Simulation summary

Task: estimate the LAK on r2SCAN geometries result for an O atom (bonded to 3 In and 1 Ga at 1.85 to 2.58 Å) in amorphous In-Ga-Zn-O (In:Ga:Zn = 2:1:1) (quenched, defect-free, sample ID 7) (remark: such values missed their lab check; a learned potential made the glass; the sign means little, as η is near 1).
Answer: oxygen-17 quadrupolar coupling C_Q 2.03 MHz

Q: What does r2SCAN+rVV10 give for polar orthorhombic (Pca21) ZrO2 with Sr on 6.25% of the cation sites and compensating vacancies on 3.12% of the O sites ((111) epitaxial film, 0% biaxial strain, alloy modeled by one Zr30Sr2O62 SQS)?
A: The average Bader charge of Sr is 1.60 e, the average Bader charge of Zr is 2.68 e and the average Bader charge of O is -1.35 e.

Task: estimate the HSE06 result for Co on Si's site in diamond cubic Si (Fd-3m) (net spin 1 μB at charge 0 and 2 μB at charge -1) (remark: may be a broken-symmetry spin state).
Answer: configuration coordinate displacement ΔQ for the 0/-1 transition 1.70 amu^½ Å and largest atomic displacement between the 0 and -1 charge states 0.10 Å

Task: estimate the RPBE ΔSCF on r2SCAN+rVV10 geometries result for a C atom (bonded to H and 2 C, and to Ti of the surface) of intact adsorbed pyridine on bare C54-TiSi2(001) (coverage 0.64 per nm²) (remark: its lab check passed, but had no case like this; the thin slab distorts; the surface is metastable, as it has a lower form).
Answer: C 1s core-level binding energy relative to EF (calibrated against one experimental peak) 283.96 eV

Q: What does LC-ωPBE-D3(BJ)/SMD//B3LYP-D4 give for P–O bond cleavage in PO(OH)2-OSi(OH)3 (a cluster model of phosphosilicate glass) by HF in aqueous solution (3 additional explicit H₂O, etchant at 1 mol L⁻¹, associative reaction path) (remark: this method missed its lab check)?
A: The effective activation Gibbs energy at 25 °C (maximum rise above the lowest preceding minimum, reactants included) is 112.8 kJ mol⁻¹ and the log10 of the Eyring rate constant per bond (s⁻¹) at 25 °C and 1 M etchant is -7.0.

Q: What does LAK on r2SCAN geometries give for a Ga atom (neighbours O at 1.83, 1.84 and 1.92 Å; nearest metal Ga at 3.22 Å; 1.9 Å from the defect) with the most spin in its sphere at an O vacancy (charge +1; the missing O was bonded to 3 Ga; nearest metals Ga at 1.9 Å, Ga at 2.2 Å, Ga at 2.2 Å, Ga at 3.3 Å and In at 3.3 Å) in amorphous In-Ga oxide (In:Ga = 1:1) (remark: not checked against measurements; a learned potential made the glass; it may ionize in a larger cell; the isotropic part lacks core polarization; this form is never the stable one in HSE06)?
A: The ⁶⁹Ga isotropic hyperfine coupling constant is 1939 MHz, the smallest-magnitude principal value of the ⁶⁹Ga hyperfine tensor is 1878 MHz, the intermediate-magnitude ⁶⁹Ga A-tensor principal component is 1880 MHz and the largest-magnitude principal value of the ⁶⁹Ga hyperfine tensor is 2060 MHz.

Task: estimate the r²SCAN result for polar orthorhombic (Pca21) ZrO2 with Sc on 6.25% of the cation sites and compensating vacancies on 1.56% of the O sites (0% biaxial strain relative to the polar phase's (111) plane, lowest-energy orientation for this phase, one Zr30Sc2O63 SQS cell) (remark: not checked against measurements).
Answer: ΔE relative to the polar Pca2_1 film -0.3 meV per formula unit

Task: estimate the PBEsol ΔSCF on r2SCAN+rVV10 geometries result for a C atom (bonded to 3 H, and to Al and 2 Ru of the surface) of intact adsorbed CH3 on clean (110)-oriented RuAl surface (adsorbed at an areal density of 1.00/nm²) (remark: not checked against measurements).
Answer: C 1s binding energy shift relative to C bonded to 4 H in gas-phase CH4, with the work function of the adsorbate-free surface added -1.84 eV